Computed values

GeH₄ on clean Ta(110), coverage 0.81 per nm², reacted: split into GeH (on Ta) and 3 × H (on Ta), 3 Ge-H bonds opened; r2SCAN+rVV10; shortest bond from adsorbate Ge to surface Ta 2.56 Å; shortest bond from adsorbate H to surface Ta 1.98 Å
low-density a-InGaZnO₄ (ρ = 5.53 g/cm³), O atom (bonded to 2 In and 1 Zn; 2.98 Å from the defect) at interstitial H (charge -1; as H on metal; nearest metals In at 1.9 Å, In at 2.3 Å, Ga at 3.2 Å, In at 3.2 Å and In at 3.3 Å); HSE06 on r2SCAN geometries (remark: such values missed their lab check; a learned potential made the glass; usually not the lowest form at this charge); ¹⁷O quadrupole coupling constant (C_Q) -3.01 MHz